{"formula": "GaP0.636As0.364", "sg": "F-43m", "case": "random alloy", "xc": "r2SCAN", "V/N [Å³/atom]": 21.1}
{"formula": "rhombohedral C19H9F6O3P", "sg": "#167", "case": "substitutional Cl impurity at the F site, assuming phase equilibrium with the bulk decomposition products", "xc": "r2SCAN+rVV10 with HSE06 band edges", "energy of formation for net charge 0 with the electron chemical potential at the VBM [eV]": 0.64}